Crystal  Case  Method  Average Al-O bond distance [angstrom]  Average Mg-O bond distance [angstrom]  Mean bridged Al-Mg distance [Å]  Shortest intermolecular H···H distance [angstrom]  Closest intermolecular C···H contact [angstrom]  Shortest intermolecular C···C distance [angstrom]
solid Al2Mg(acac)4(OiPr)4  molecular crystal, space group Ccce, 2 formula units per primitive cell  rev-vdW-DF2  1.904  1.952  2.919  2.11  2.77  3.36